DFT results

YPt9Sn2 in P4/mmm was studied in DFT (r2SCAN) (remark: metallic, and in good metals electrons carry most of the heat), where its Pugh's ratio B/G equals 3.11, its longitudinal sound velocity equals 4.14 km s⁻¹, its transverse acoustic velocity equals 1.96 km s⁻¹, its average sound velocity equals 2.21 km s⁻¹, its characteristic Debye temperature Θ equals 258 K and its minimum phonon thermal conductivity equals 0.69 W/m-K.

Within r2SCAN+rVV10, YFe in P63/mmc (remark: metallic, and in good metals electrons carry most of the heat) is found to have a Pugh's ratio B/G of 2.44, a longitudinal sound velocity of 4.22 km s⁻¹, a transverse acoustic velocity of 2.17 km s⁻¹, an average sound velocity of 2.43 km s⁻¹, a characteristic Debye temperature Θ of 255 K and a minimum phonon thermal conductivity of 0.59 W/m-K.